Computed values

Cs2NaInH6 (Fm-3m) (at 3 gigapascals) was studied in PBEsol, where its lowest optical phonon at the zone centre (negative if imaginary) equals 87.18 cm⁻¹, its mean electronic relative permittivity equals 4.354, its long-wavelength refractive index (mean over directions) equals 2.087 and its birefringence (extraordinary less ordinary index) equals 0.000. VRuGa (I4mm) was studied in r²SCAN, where its density of states within about 0.2 eV of the Fermi level equals 0.461 states/eV per atom, its mean Fermi velocity equals 3.457 10⁵ m/s, its Drude plasma energy (mean over directions) equals 3.413 eV, its Drude plasma energy (in the basal plane) equals 3.527 eV, its Drude plasma energy (along c) equals 3.173 eV and its resistivity times mean free path, ρλ (mean over directions) equals 17.04 10⁻¹⁶ Ω m². NaCuZnSnSe4 (I-4) was studied in LDA (remark: doubtful: it includes the strain energy of another functional's geometry), where its formation energy equals -0.47 eV/atom. Ta2ZrGe6 (C222) was studied in r2SCAN+rVV10, where its formation energy equals -0.34 eV/atom. Within PBEsol, Au3AgCu2 (P4/mmm) is found to have a bulk modulus of 163 GPa. Within PBEsol, In3BiSb4O12 (P1) is found to have a transverse speed of sound in a polycrystal of 1.788 km/s and an elastic Debye temperature of 224.0 K. Within PET-OMAD-S+D3(BJ) (machine-learned potential), half-Heusler HfRhAs (F-43m) is found to have a lowest optical phonon at the zone centre (negative if imaginary) of 182.3 cm⁻¹. Within r²SCAN, In4BP4Bi (Imm2) is found to have a volume of 24.6 Å³/atom. Sc3RuAg2 (P4/mmm) (+2% strain applied along the [001] axis) was studied in LAK, where its volume equals 20.0 Å³/atom. Within B3LYP, CsKPdGe2 (P-6m2) (+1% isotropic strain within the (10-10) plane) is found to have an energy relative to the unstrained cell of 1.805 meV/atom and a mean in-plane stress, positive in tension of 0.621 GPa. PtSi4C4Sn (P3m1) (+1.5% biaxial strain in the (11-20) plane, other dimensions held) was studied in TM (remark: doubtful: the cell isn't fully relaxed), where its density of states within about 0.2 eV of the Fermi level equals 0.165 states/eV per atom, its energy relative to the unstrained cell equals 7.783 meV/atom and its mean in-plane stress, positive in tension equals 6.589 GPa. Within LAK, ordered AlAs0.5Sb0.5 (R3m) is found to have a formation energy of -0.36 eV/atom.